Computed values

cubic LiZr3N4 (Pm-3m)
functional: phonons alone in r2SCAN, at 300 K
electronic mean free path ℓ at room temperature calculated with r²SCAN: 9.0 nm

trigonal CaY2GeCl4 (P-3m1), gap: G0W0, wavelength: 1064, thickness: 500
functional: r2SCAN with independent particles and G0W0's gap, at long wavelengths
static refractive index in the independent-particle approximation: 2.58
Δn(ω→0) in the IPA: 0.545

ZrO2 (P42/nmc)
functional: DFT-r2SCAN
formation enthalpy: -3.71 eV atom⁻¹
lab value: ZrO2 (baddeleyite, P21/c): formation enthalpy = -258.2 kcal/mol, or -3.732 eV/atom

monoclinic NaSbSe2 (Pc)
functional: r2SCAN+rVV10
atomic volume: 27.2 Å³/atom

orthorhombic TaNiAs2 (Pnma), (101) surface, non-spin-polarized
functional: DFT-r2SCAN
surface formation energy: 0.74 J/m²

cubic Zr2RuRh (Fm-3m)
functional: DFT-PBEsol
logarithmic average phonon frequency ω_log: 13.3 meV
intrinsic London penetration depth: 49 nm
superconducting coherence length in the clean limit: 148 nm
relative spread of the superconducting gap Δk across the Fermi surface: 79 %
λ⟨ω²⟩: 144 meV²

VO(OH)2 (Pmc21)
functional: r2SCAN+rVV10
maximum local magnetic moment: 0.69 μ_B
saturation magnetic polarisation Js: 0.00 T
ferromagnetic stabilization energy relative to the lowest competing magnetic order: -10 meV per magnetic atom

tetragonal InAlSb2 (P-4m2)
functional: HSE06, on the structure from r2SCAN+rVV10
high-frequency dielectric constant (HSE06): 11.44

cubic NaSrAg4 (F-43m)
functional: DFT-PBEsol
logarithmic average phonon frequency ω_log: 9.4 meV
λ⟨ω²⟩: 34 meV²

orthorhombic SrPtP2 (Cmcm)
functional: PET-OMAD, quasi-harmonic to first order (on a structure that the potential relaxed and DFT didn't)
direction-averaged linear CTE at room temperature (MLIP): 12.4 10⁻⁶/K
MLIP-predicted mode-averaged Gruneisen parameter at room temperature: 1.15
MLIP-predicted coefficient of thermal expansion αa at room temperature: -1.8 10⁻⁶/K
linear thermal expansion coefficient along the b axis at room temperature from a machine-learned potential: 28.1 10⁻⁶/K
αc (300 K, MLIP): 10.8 10⁻⁶/K

hexagonal YSeF (P-6m2), temperature: 300, bands: hse06, carriers: holes, doping: 19
functional: phonons at Γ and the response to a field (r2SCAN)
static dielectric constant εs (AMSET input): 17.0
effective polar-optical-phonon (POP) energy: 36 meV

BaPbS2 (Pm)
functional: DD-r2SCANH with spin-orbit coupling
calculated bandgap energy: 1.48 eV